DFT results

Q: What does DFT-r2SCAN give for TlNaO (R-3m)?
A: The electronic permittivity is 5.89.